Crystal & Space group & Case & Method & Remark & Maximum zone-center phonon frequency (no LO-TO splitting) [cm-1] \\
\hline
palladium ditelluride & P-3m1, no. 164 & under uniaxial strain of -2.25% in the [0001] direction, other dimensions fixed & HSE06 & without LO-TO splitting & 190 \\